Computed values

r²SCAN gives Ti5MnFe4 (space group P4/mmm) a shortest Ti–Fe bond length of 2.53 Å and a shortest Ti–Mn bond length of 2.56 Å. r2SCAN+rVV10 gives ordered Ba2AsI0.5Cl0.5 (space group P2/m, monoclinic) a shortest Ba–As bond length of 3.21 Å, a shortest Ba–Cl bond length of 3.52 Å and a shortest Ba–I bond length of 3.57 Å. r²SCAN gives RuO2 (space group Pbcn, orthorhombic) a shortest Ru–O bond length of 1.96 Å. r2SCAN+rVV10 predicts that PbIrBr6 (space group C2/m) has a shortest Ir–Br bond length of 2.47 Å and a shortest Pb–Br bond length of 2.96 Å. r²SCAN gives Ca3Cu6Al2 (space group Im-3m, cubic) a shortest Cu–Al bond length of 2.52 Å and a shortest Ca–Cu bond length of 2.96 Å. r²SCAN predicts that SrZnGa3 (space group I4mm, tetragonal) has a shortest Zn–Ga bond length of 2.52 Å and a shortest Sr–Ga bond length of 3.29 Å. r2SCAN+rVV10 gives CrZr6I12 (space group R-3, rhombohedral) a shortest Cr–Zr bond length of 2.46 Å and a shortest Zr–I bond length of 2.91 Å. r2SCAN+rVV10 gives RbPTeSe3 (space group C2/m) a shortest P–Se bond length of 2.14 Å, a shortest Te–Se bond length of 2.78 Å and a shortest Rb–Se bond length of 3.47 Å. r²SCAN predicts that Zr2Ti5Co2Pd (space group P4/mbm) has a shortest Ti–Co bond length of 2.40 Å, a shortest Ti–Pd bond length of 2.73 Å and a shortest Zr–Co bond length of 2.86 Å. r2SCAN+U gives NaLiMnCl4 (space group Imma, orthorhombic) a shortest Li–Cl bond length of 2.36 Å, a shortest Mn–Cl bond length of 2.50 Å and a shortest Na–Cl bond length of 2.71 Å. r²SCAN predicts that HfNb2Ga4 (space group I4/mmm, tetragonal) has a nearest-neighbour Ga–Ga distance of 2.57 Å, a shortest Nb–Ga bond length of 2.74 Å and a shortest Hf–Ga bond length of 2.81 Å. r²SCAN gives RbY(NH2)4 (space group C2/c) a shortest N–H bond length of 1.02 Å, a shortest Y–N bond length of 2.36 Å and a shortest Rb–N bond length of 3.04 Å.